Cu in #225, Mn-Si pair (Mn on Cu's site and Si on Cu's site), cell with 108 lattice sites, actual separation 2.60 Å, nominal site separation 2.53 Å, 4 mutual host neighbours by r2SCAN => minimum Si-Cu distance 2.46 Å, distance of the silicon atom from its nominal lattice position 0.06 Å
diamond(111) with complete H termination of the top C atoms, one H each, ordered monolayer of the alkyne C6H10 (C-H* + R-C≡CH → C-CH=CHR*, R = butyl), coverage 3.65 molecules nm⁻², 1 per surface cell by BEEF-vdW on rev-vdW-DF2 geometries (remark: not checked against measurements) => energy change per molecule on reaction of the gas with the uncoated surface (negative if energy is released) -1.12 eV
amorphous InGaZnO4 with 6.9 OH per nm², surface Ga atom (bonded to 4 O, and to O of the adsorbate; 2.3 Å below the adsorbate-free surface's top heavy atom) beside the adsorbed product of the step O-GaEt2* + H2O → O-GaEt(OH)* + C2H6 (earlier: GaEt3 binds at O-H and loses Et as C2H6), coverage 0.86 per nm² by PBEsol ΔSCF on r²SCAN+rVV10 geometries (remark: its lab check passed, but had no case like this; one small patch, and a learned potential made the glass; the surface is metastable, as it has a lower form; the product may have lower forms) => Ga 2p3/2 chemical shift referenced to the substrate's own Ga 2p3/2 line 0.24 eV
gas-phase proton-transfer reaction RhCl3 + H2O2 → Rh(OOH)Cl2 + HCl by transition-state theory with Eckart tunneling on ωB97M-V//ωB97X-D3(BJ) (remark: this method missed its lab check on rates; a ground state's spin is unsure; overstated, as the saddle lies below the reactants) => log10 k at 100 °C (high-pressure limit, k in cm³ molecule⁻¹ s⁻¹) -10.1, log10 k at 200 °C (high-pressure limit, k in cm³ molecule⁻¹ s⁻¹) -10.9, log10 k at 300 °C (high-pressure limit, k in cm³ molecule⁻¹ s⁻¹) -11.5, log10 k at 400 °C (high-pressure limit, k in cm³ molecule⁻¹ s⁻¹) -11.9
amorphous HfO2/amorphous SiO2 stack sandwiched between TiN(001) electrodes with 1.7 additional oxygen atoms/nm², Hf atom (bonded to 4 O at 1.95 to 2.06 Å and 1 Cl at 2.35 Å; bonded to the added Cl; 3.5 Å into the amorphous HfO2 from the electrode's outer plane) at Cl on O's site (2.4 Å into the amorphous HfO2 from the electrode's outer plane) in a stack by r2SCAN (remark: one small model of the interface; the stack has a lower, rebuilt form; includes a wider rearrangement of the stack) => Hf Bader charge (ground state) 2.58 e, electron gain Δn at the core-hole site (bands within ~1 eV of EF) 0.70
EtSH adsorbed on bare zinc-blende ZnS(110), associative (non-dissociative) adsorption at 0.82 nm⁻² by r²SCAN+rVV10 (remark: this method missed its lab check) => E_slab+ads − E_slab − E_ads,free -1.05 eV
zircon (ZrSiO4), C_{O} center by DD-RSH-CAM => ε(0/-) − Ev 4.51 eV, Ec − ε(0/-) 3.49 eV, ε(-/2-) − Ev 5.44 eV, Ec − ε(-/2-) 2.56 eV
amorphous In-Ga-Zn-O (In:Ga:Zn = 4:2:3), mean spectrum of 48 random O atoms, pristine structure, 1 eV smearing, energy scale set by matching the ZnO peak to experiment by LAK with a full core hole on r²SCAN geometries (remark: not checked against measurements; a learned potential made the glass) => O K-edge peak absorption cross section (single peak) 0.87 Mb
Cl adsorbed on clean Pd(100), coverage 13.2 nm⁻², reaction Cl(g) → Cl(surface), periodic surface cell, 1.21 nm² in area by r²SCAN+rVV10 (remark: this method missed its lab check; a rebuilt layer, which a real surface needn't reach; its electronic state is in doubt; r2SCAN+rVV10's magnetism here may be an artefact) => mean ΔE_rxn from zero up to this coverage -2.79 eV
gaseous W(CO)5(SMe2), name: pentacarbonyl(dimethyl sulfide)tungsten by G0W0@ωB97X-D3(BJ)//ωB97X-D3(BJ) (remark: not checked against measurements) => IE of occupied level 1, numbered from the top with degenerate levels merged 7.4 eV, IE of occupied level 2, numbered from the top with degenerate levels merged 7.5 eV, IE of occupied level 3, numbered from the top with degenerate levels merged 7.8 eV, IE of occupied level 4, numbered from the top with degenerate levels merged 10.4 eV, IE of occupied level 5, numbered from the top with degenerate levels merged 12.6 eV, IE of occupied level 6, numbered from the top with degenerate levels merged 13.5 eV
amorphous In-Zn mixed oxide with a molar In-to-Zn ratio of 2:1, O atom (neighbours In at 2.00 Å (which has 4 O), In at 2.08 Å (5 O), In at 2.11 Å (5 O)), pristine structure from quench run 7, 1 eV line broadening, absolute energy scale set by the measured peak of ZnO by r²SCAN with half a core hole (remark: not checked against measurements; a learned potential made the glass) => O K-edge σ_abs at peak 1 of 3 0.56 Mb, cross section at the 2nd of 3 maxima in the O K-edge NEXAFS 1.25 Mb, peak absorption cross section σ_peak at the oxygen K edge (3rd peak out of 3) 0.47 Mb
Cl-terminated Si0.5Ge0.5(100)-(2×1) surface with one Cl per dimer atom, etch step Cl2(g) → Cl (held as an anion, near the surface but with no covalent bond to it) + Cl (on the site's own Ge and its neighbour Si), with the surface's Ge-Si (the named bond) parted (the first reaction of Cl2 near the Ge-Si dimer bond of (*Si)2(*SiCl)GeCl), near the site: one Si atom starts bonded to Cl at 2.04, Ge at 2.38, Ge at 2.39, Ge at 2.46 Å, 1.22 nm² cell by transition-state theory on rev-vdW-DF2//r²SCAN+rVV10 (remark: r2SCAN+rVV10 missed its lab check on barriers; another bond may react more easily; one random arrangement of the alloy) => log10 of the rate per vacant site in s⁻¹ for barrier crossing from the gas phase, 1 Torr and 25 °C -2.7, log10 of the rate per vacant site in s⁻¹ for barrier crossing from the gas phase, 1 Torr and 250 °C -0.5, log10 of the rate per vacant site in s⁻¹ for barrier crossing from the gas phase, 1 Torr and 600 °C 0.8, lg(k/s⁻¹) at 25 °C, reactant already adsorbed 4.3, lg(k/s⁻¹) at 250 °C, reactant already adsorbed 7.5
Al(CH3)2 adsorbed on an aluminum-terminated RuAl(100) slab precovered with 16.7 oxygen atoms per nm², slab area 1.07 × 10⁻¹⁴ cm² per cell by RPBE//rev-vdW-DF2 (remark: the same calculation in rev-vdW-DF2 missed its lab check on clean surfaces; the surface itself rearranges; the layer rearranges into a lower form than its reference; an adsorbed state may be short-lived; it binds differently on the clean surface) => adsorption energy relative to that on the clean surface (positive = destabilized) -2.38 eV
amorphous In-Ga-Zn oxide (In:Ga:Zn = 1:3:2), Ga atom (with a share of the trapped electrons; neighbours O at 1.87, 1.90 and 1.94 Å; nearest metal Ga at 2.66 Å; 1.6 Å from the defect) at an O vacancy (charge 0; the missing O was bonded to 2 Ga and 1 Zn; nearest metals Ga at 1.5 Å, Ga at 1.6 Å, Zn at 1.9 Å, Ga at 3.5 Å and Zn at 3.5 Å) by HSE06 ΔSCF on r²SCAN geometries (remark: not checked against measurements; a learned potential made the glass) => EB(Ga 2p) − ⟨EB(Ga 2p, defect-free film)⟩ 0.25 eV
substitutional aluminum (Al_In) with additional fluorine near the a-HfO2/a-In2O3 heterointerface, in the amorphous In2O3, 0.3 Å away from interface 1 by HSE06 (remark: one site in one model; the passivant doesn't stay bonded at the defect; not checked against measurements) => binding energy of F relative to a free F atom (positive if bound), Fermi level at midgap of amorphous In2O3 1.89 eV, binding energy of F relative to a free F atom (positive if bound), Fermi level at the CBM of amorphous In2O3 2.90 eV
diffusion of the pair of substitutional S and a vacancy on Si sites along the coincidence interface of tetragonal MoSi2(110) with two sheets of graphene, 4:13 surface unit cell match, twist angle 13.9°, graphene strain 2.1% and 1.8% by RPBE+D4 (remark: the same calculation in r2SCAN missed its lab check; an idealized interface) => migration energy along [-111] 0.82 eV, in-plane diffusion barrier ⊥ [-111] 0.82 eV, minimum migration barrier over directions, relative to the bulk value -0.41 eV